Simulation summary

When GaAlAs2 (11-20) in P3m1 (10.0-Å-thick slab) is calculated with r2SCAN meta-GGA (remark: doubtful: it includes the strain energy of another functional's geometry), the surface energy per unit area is 0.70 J/m².

We ran PET-OMat-S (machine-learned potential) on Ti2PtNiSi2 (100) in Pmn21 (3.7-Å-thick slab) and found that its surface energy per unit area is 2.15 J/m².

We ran DFT-LDA on the (100) facet of lautite (CuAsS) (11.2-Å-thick slab) and found that its surface energy per unit area is 0.62 J/m².

When boron nitride (110) in F-43m (5.1-Å-thick slab) is calculated with DFT (PBEsol) (remark: doubtful: it includes the strain energy of another functional's geometry), the surface energy per unit area is 3.02 J/m².

When In2AlAs2Sb (100) in Imm2 (6.4-Å-thick slab) is calculated with WC (remark: doubtful: it includes the strain energy of another functional's geometry), the surface energy per unit area is 0.60 J/m².

When RuNiCu3 (110) in I4mm (3.6-Å-thick slab) is calculated with DFT-LDA (remark: doubtful: it includes the strain energy of another functional's geometry), the surface energy per unit area is 2.68 J/m².

When the (001) surface of KCl (Fm-3m) is measured, the surface energy is 0.11 J/m² (single crystal, (001) face, 298 K, in air, cleavage). When rocksalt potassium chloride (001) (15.6-Å-thick slab) is calculated with AM05 (remark: doubtful: it includes the strain energy of another functional's geometry), the surface energy per unit area is 0.09 J/m².

When Sc4AlN5 (110) in C2/m (8.8-Å-thick slab) is calculated with SCAN (remark: doubtful: it includes the strain energy of another functional's geometry), the surface energy per unit area is 3.03 J/m².